DFT results

Within r2SCAN+rVV10, Ca2(CN2)I2 [C2/m] is found to have a density-of-states mass md* for holes of 3.4 m_e, an effective density of states for holes at T = 300 K of 1.6e+20 per cm³ and a splitting of the top two valence bands of 0.05 eV. Within r2SCAN+rVV10, C2H7O8P2Yb [P-1] is found to have a density-of-states mass md* for holes of 4.2 m_e, an effective density of states for holes at T = 300 K of 2.2e+20 per cm³, a splitting between the top valence band and the next same-spin band of 0.02 eV and an absolute VBM↑–VBM↓ separation of 0.01 eV. HfS2Br2 [P-1] was studied in r2SCAN+rVV10, where its density-of-states mass md* for holes equals 3.8 m_e, its effective density of states for holes at T = 300 K equals 1.9e+20 per cm³ and its splitting of the top two valence bands equals 0.47 eV. GeIr2Se5 [P2/m] was studied in r2SCAN+rVV10, where its density-of-states mass md* for holes equals 3.3 m_e, its effective density of states for holes at T = 300 K equals 1.5e+20 per cm³ and its splitting of the top two valence bands equals 0.12 eV. Ag4SCl2 [P21/m] was studied in r2SCAN+rVV10, where its density-of-states mass md* for holes equals 3.0 m_e, its effective density of states for holes at T = 300 K equals 1.3e+20 per cm³ and its splitting of the top two valence bands equals 0.58 eV. Within r2SCAN+rVV10, UGeSe4 [P2/m] is found to have a density-of-states mass md* for holes of 4.5 m_e, an effective density of states for holes at T = 300 K of 2.4e+20 per cm³ and a splitting of the top two valence bands of 0.59 eV. Within r2SCAN+rVV10, TiPbO3 [P21/m] is found to have a density-of-states mass md* for holes of 2.2 m_e, an effective density of states for holes at T = 300 K of 8e+19 per cm³ and a splitting of the top two valence bands of 0.00 eV. Within r2SCAN+rVV10, C12H12CdI2N2 [C2/c] is found to have a density-of-states mass md* for holes of 4.9 m_e, an effective density of states for holes at T = 300 K of 2.8e+20 per cm³ and a splitting of the top two valence bands of 0.00 eV. Dy2S2ICl [Pmm2] was studied in r2SCAN+rVV10, where its density-of-states mass md* for holes equals 1.5 m_e, its effective density of states for holes at T = 300 K equals 4.5e+19 per cm³ and its splitting of the top two valence bands equals 0.09 eV. Within r2SCAN+rVV10, SbPO4 [P21/m] is found to have a density-of-states mass md* for holes of 1.7 m_e, an effective density of states for holes at T = 300 K of 5.7e+19 per cm³ and a splitting of the top two valence bands of 0.00 eV. Within r2SCAN+U+rVV10, AlCrO2Cl2 [Pmm2] is found to have a density-of-states mass md* for holes of 4.8 m_e, an effective density of states for holes at T = 300 K of 2.6e+20 per cm³ and a splitting between the top valence band and the next same-spin band of 0.32 eV. Within r2SCAN+rVV10, LiNO2·H2O [P21/c] is found to have a density-of-states mass md* for holes of 16 m_e, an effective density of states for holes at T = 300 K of 1.5e+21 per cm³ and a splitting of the top two valence bands of 0.00 eV. C16H8Ag2F6N2O4 [C2/c] was studied in r2SCAN+rVV10, where its density-of-states mass md* for holes equals 9.1 m_e, its effective density of states for holes at T = 300 K equals 6.8e+20 per cm³ and its splitting of the top two valence bands equals 0.00 eV. Within r2SCAN+rVV10, Hg2BrF3 [C2/m] is found to have a density-of-states mass md* for holes of 8.3 m_e, an effective density of states for holes at T = 300 K of 6e+20 per cm³ and a splitting of the top two valence bands of 0.01 eV. Within r2SCAN+rVV10, InScMgSe3 [Cmcm] is found to have a density-of-states mass md* for holes of 2.0 m_e, an effective density of states for holes at T = 300 K of 7.3e+19 per cm³ and a splitting of the top two valence bands of 0.21 eV. Ba2(C2O4)2·7H2O [C2/c] was studied in r2SCAN+rVV10, where its density-of-states mass md* for holes equals 13 m_e, its effective density of states for holes at T = 300 K equals 1.2e+21 per cm³ and its splitting of the top two valence bands equals 0.00 eV. ScVCl6 [C2/c] was studied in r2SCAN+U+rVV10, where its density-of-states mass md* for holes equals 15 m_e, its effective density of states for holes at T = 300 K equals 1.5e+21 per cm³ and its splitting between the top valence band and the next same-spin band equals 0.02 eV. Within r2SCAN+rVV10, triclinic NbS3 is found to have a density-of-states mass md* for holes of 5.5 m_e, an effective density of states for holes at T = 300 K of 3.2e+20 per cm³ and a splitting of the top two valence bands of 0.04 eV. BiPCl [C2/m] was studied in r2SCAN+rVV10, where its density-of-states mass md* for holes equals 1.2 m_e, its effective density of states for holes at T = 300 K equals 3.2e+19 per cm³ and its splitting of the top two valence bands equals 0.40 eV. Within r2SCAN+rVV10, Hf2NpSe6 [C2/m] is found to have a density-of-states mass md* for holes of 2.2 m_e, an effective density of states for holes at T = 300 K of 8.2e+19 per cm³ and a splitting between the top valence band and the next same-spin band of 0.09 eV. Within r2SCAN+U+rVV10, V3In2Cl8 [C2/m] is found to have a density-of-states mass md* for holes of 8.0 m_e, an effective density of states for holes at T = 300 K of 5.7e+20 per cm³ and a splitting between the top valence band and the next same-spin band of 0.00 eV. Within r2SCAN+rVV10, AgSbP2S6 [P-1] is found to have a density-of-states mass md* for holes of 3.2 m_e, an effective density of states for holes at T = 300 K of 1.5e+20 per cm³ and a splitting of the top two valence bands of 0.34 eV. Within r2SCAN+rVV10, C4H16In2N2Sb2Se7 [C2/c] is found to have a density-of-states mass md* for holes of 5.0 m_e, an effective density of states for holes at T = 300 K of 2.8e+20 per cm³ and a splitting of the top two valence bands of 0.00 eV. Within r2SCAN+rVV10, ErBr3 [C2/m] is found to have a density-of-states mass md* for holes of 3.2 m_e, an effective density of states for holes at T = 300 K of 1.5e+20 per cm³ and a splitting of the top two valence bands of 0.10 eV.